HSE06 run on In2Te, (100) film, about 9 Å thick, with Au for the outermost In finished: calculated band gap = 0.00 eV
r2SCAN run on IrCo4Al5 (Cmmm), neutral Al vacancy (next to 6 Al and 8 Co), 40-atom cell finished: N(E) within ~0.4 eV of E_F = 0.296 states/eV per atom